Simulation summary

[r2SCAN+rVV10] Pm-3m Ti3AlC(110) on Pmc21 AlInN2(100) [wurtzite (11-20)] (remark: this method failed a lab check: work of separation): work of separation per unit area = 4.03 J m-2
[r2SCAN+rVV10 with dielectric-dependent hybrid r2SCAN band edges] F-43m GaP(100) on I-42d ZnGeP2(100), fit 3 (remark: not checked against measurements): valence band offset E_v(GaP) − E_v(ZnGeP2) = -0.16 eV, conduction band offset E_c(GaP) − E_c(ZnGeP2) = 0.27 eV
[hybrid DFT (HSE06)] I-42d ZnSnSb2(110)/F-43m ZnTe(110) (remark: not checked against measurements): valence band offset E_v(ZnSnSb2) − E_v(ZnTe) = 0.84 eV, conduction band offset E_c(ZnSnSb2) − E_c(ZnTe) = -0.84 eV
[a dielectric-dependent hybrid+SOC] KTaO3/NaNbO3 on NaNbO3(001): valence band offset E_v(KTaO3) − E_v(NaNbO3) = -0.057 eV, computed bandgap of KTaO3 = 3.868 eV, computed bandgap of NaNbO3 = 3.531 eV
[DFT (r2SCAN)] Nb/InAs(001) metal-semiconductor junction: interfacial energy = -0.10 J m-2
[a dielectric-dependent hybrid+SOC] junction between AgNbO3 and KNbO3 grown on SrTiO3(001): valence band offset E_v(AgNbO3) − E_v(KNbO3) = 0.895 eV, computed bandgap of AgNbO3 = 2.178 eV, computed bandgap of KNbO3 = 2.983 eV
[a dielectric-dependent hybrid+SOC] junction between PbSnO3 and Sr0.5Ca0.5Hf0.75Sn0.25O3 grown on SrSnO3(001): valence band offset E_v(PbSnO3) − E_v(Sr0.5Ca0.5Hf0.75Sn0.25O3) = 1.115 eV, computed bandgap of PbSnO3 = 3.012 eV, computed bandgap of Sr0.5Ca0.5Hf0.75Sn0.25O3 = 6.606 eV
[r2SCAN+rVV10] Fd-3m La2Hf2O7(110) on Fm-3m Al(110) (remark: an idealized interface; this method failed its lab check): reciprocal of the frozen-ion interface capacitance per unit area = 4.4 m²/F, excess equivalent oxide thickness Δt_eq at fixed ionic positions = 1.5 angstrom
[dielectric-dependent PBE0] GaN covered by amorphous Tb0.6Hf0.4O1.7 (remark: a learned potential made the glass; 4f levels left out): computed energy gap of the insulator = 5.902 eV
[DFT (r2SCAN)] amorphous Sn0.6Nb0.4O2.2 on monolayer WS2 (remark: a learned potential made the glass; this method failed its lab check): insulator mass density ρ = 4.943 g/cm^3, optical permittivity of the dielectric = 3.848
[r2SCAN+rVV10] Fm-3m MgO(100) on Pm-3m Mg3NF3(100): work of separation per unit area = 2.10 J m-2, shortest nearest-neighbor distance across the interface = 2.11 angstrom, interfacial dipole energy = -0.83 eV
[r2SCAN+rVV10] V(110) on YTaO4(010) (M′-fergusonite structure): equilibrium interface separation d_eq = 1.45 angstrom